Q: What does optB88-vdW//rev-vdW-DF2 give for RhCl(CO)2 adsorbed on H-precovered Rh(111) with 6.0 H atoms per nm² (slab cell with a surface area of 1.01 nm²) (remark: the same calculation in rev-vdW-DF2 missed its lab check on clean surfaces)?
A: The adsorption energy E_ads (negative = bound) is -3.34 eV and the change in adsorption energy relative to the clean surface (positive = weaker binding) is 0.19 eV.

Q: What does RPA@PBEsol//r2SCAN+rVV10 give for adsorbed NH3 on alpha-quartz SiO2(0001), 9.7 geminal SiOH/nm² (undissociated, 0.70 molecules/nm²) (remark: the same calculation in CCSD(T)-corrected RPA+rSE missed its lab check)?
A: The adsorption energy (negative if bound) is -0.43 eV.

Task: estimate the r2SCAN+rVV10 result for CF3COOH(ads) on bare β-phase Mo2N(001) (undissociated, 0.69 molecules/nm²) (remark: this method missed its lab check; the surface is metastable, as it has a lower form).
Answer: adsorption energy (negative if bound) -2.52 eV

Task: estimate the ωB97M-V//r2SCAN+rVV10 result for ZnEt2 adsorbed on bare Si0.5Ge0.5(100), with buckled dimers (p(2×2)) (undissociated, 0.82 molecules/nm²) (remark: the same calculation in r2SCAN+rVV10 missed its lab check; one random arrangement of the alloy; at best metastable, as a reacted form is lower in r2SCAN+rVV10).
Answer: adsorption energy (negative if bound) -0.89 eV

Q: What does rev-vdW-DF2 give for CH3 adsorbed on Si-terminated IrSi(011) (axes b < a < c) precovered with 3.2 (Cp) per nm² (slab cell with a surface area of 1.57 nm²) (remark: this method missed its lab check on clean surfaces)?
A: The adsorption energy E_ads (negative = bound) is -2.17 eV.

Task: estimate the r2SCAN+rVV10 result for PhSH adsorbed on amorphous HfO2 with 6.7 OH per nm² (undissociated, 0.84 molecules/nm²) (remark: not checked against measurements; one small patch, and a learned potential made the glass).
Answer: adsorption energy (negative if bound) -1.06 eV

Q: What does ωB97M-V//r2SCAN+rVV10 give for SiMe3(NMe2) adsorbed on hydroxylated bixbyite In2O3(111), with 3.4 bridging OH per nm² (undissociated, 0.56 molecules/nm²) (remark: not checked against measurements)?
A: The adsorption energy (negative if bound) is -1.05 eV.

Task: estimate the rev-vdW-DF2 result for N2H4 adsorbed on Cl-precovered Ru(0001) with 6.9 Cl atoms per nm² (slab cell with a surface area of 1.02 nm²) (remark: this method missed its lab check on clean surfaces).
Answer: adsorption energy E_ads (negative = bound) -1.74 eV and change in adsorption energy relative to the clean surface (positive = weaker binding) 0.00 eV

Q: What does rev-vdW-DF2 give for SnCl4/NH-terminated TiN(111), NH filling the next N layer (undissociated, 1.08 molecules/nm²) (remark: not checked against measurements; an idealized termination; at best metastable, as a reacted form is lower in r2SCAN+rVV10)?
A: The adsorption energy (negative if bound) is -1.53 eV.

Task: estimate the ωB97M-V//r2SCAN+rVV10 result for CF2 on the Si(100)-(2×1):Cl surface, one Cl on every dimer atom (undissociated, 0.85 molecules/nm²) (remark: not checked against measurements; at best metastable, as a reacted form is lower in r2SCAN+rVV10).
Answer: adsorption energy (negative if bound) -0.12 eV

Q: What does r2SCAN+rVV10 give for octafluorocyclobutane adsorbed on bare amorphous InGaZnO4 (undissociated, 0.86 molecules/nm²) (remark: not checked against measurements; one small patch, and a learned potential made the glass)?
A: The adsorption energy (negative if bound) is -0.90 eV.

Q: What does rev-vdW-DF2//r2SCAN+rVV10 give for HNMe2 adsorbed on β-Si3N4(0001) with 6.0 F and 6.0 NH per nm² (undissociated, 0.67 molecules/nm²) (remark: not checked against measurements)?
A: The adsorption energy (negative if bound) is -0.50 eV.

Task: estimate the r2SCAN+rVV10//rev-vdW-DF2 result for CH3NCH2 adsorbed on Si-terminated Mo3Si(110) (remark: the same calculation in rev-vdW-DF2 missed its lab check).
Answer: adsorption energy E_ads (negative = bound) -1.74 eV and formation energy (gas-phase references: CH4, NH3, H2) 1.75 eV

Task: estimate the HSE06-D3//r2SCAN+rVV10 result for SiBr4/a-Al2O3 with 7.2 surface OH groups per nm² (undissociated, 0.90 molecules/nm²) (remark: not checked against measurements; one small patch, and a learned potential made the glass; the surface is metastable, as it has a lower form; at best metastable, as a reacted form is lower in r2SCAN+rVV10).
Answer: adsorption energy (negative if bound) -1.15 eV

Q: What does r2SCAN+rVV10//rev-vdW-DF2 give for O2 adsorbed on CsCl-type RuSi(110) with Ru/Si termination (remark: the same calculation in rev-vdW-DF2 missed its lab check)?
A: The adsorption energy E_ads (negative = bound) is -1.55 eV and the formation energy relative to H2O(g) and H2(g) is 3.42 eV.

Task: estimate the optB88-vdW//rev-vdW-DF2 result for C2H4 adsorbed on Al-terminated θ-CuAl2(001) (remark: the same calculation in rev-vdW-DF2 missed its lab check).
Answer: adsorption energy E_ads (negative = bound) -1.24 eV and formation energy relative to CH4(g) and H2(g) 1.08 eV

Task: estimate the r2SCAN+rVV10 result for EtOH adsorbed on fluorinated anatase TiO2(101), with 5.2 terminal F and 5.2 bridging F per nm² (undissociated, 0.86 molecules/nm²) (remark: not checked against measurements).
Answer: adsorption energy (negative if bound) -0.70 eV

Task: estimate the rev-vdW-DF2 result for GaMe3 adsorbed on bare NiSi(010), in the setting Pnma, whose b is the shortest axis (undissociated, 0.89 molecules/nm²) (remark: not checked against measurements; may include a relaxation of the slab itself; the thin slab distorts; the surface is metastable, as it has a lower form; at best metastable, as a reacted form is lower in r2SCAN+rVV10).
Answer: adsorption energy (negative if bound) -0.89 eV

Q: What does rev-vdW-DF2 give for AlHF2 adsorbed on Al/Ni-terminated NiAl(110) (remark: this method missed its lab check)?
A: The adsorption energy E_ads (negative = bound) is -1.90 eV and the ΔE_f (vs. Al(s), HF(g), H2(g)) is -4.11 eV.

Task: estimate the r2SCAN+rVV10 result for Mo(NMe2)4 adsorbed on bare Cu(111) (undissociated, 0.67 molecules/nm²) (remark: this method missed its lab check).
Answer: adsorption energy (negative if bound) -1.90 eV

Q: What does r2SCAN+rVV10//rev-vdW-DF2 give for the N2 adsorbate on W(110) (remark: the same calculation in rev-vdW-DF2 missed its lab check)?
A: The adsorption energy E_ads (negative = bound) is -2.02 eV and the formation energy relative to NH3(g) and H2(g) is -0.03 eV.

Q: What does vdW-DF2 give for tBuOH adsorbed on bare Ir(111) (undissociated, 0.98 molecules/nm²) (remark: the same calculation in r2SCAN+rVV10 missed its lab check)?
A: The adsorption energy (negative if bound) is -0.59 eV.

Q: What does r2SCAN+rVV10 give for CO2 on clean Co(0001) (undissociated, 1.19 molecules/nm²) (remark: this method missed its lab check)?
A: The adsorption energy (negative if bound) is -0.23 eV.

Task: estimate the ωB97M-V//r2SCAN+rVV10 result for N2 on the Ge(100)-(2×1):H surface, one H on every dimer atom (undissociated, 0.78 molecules/nm²) (remark: not checked against measurements).
Answer: adsorption energy (negative if bound) -0.15 eV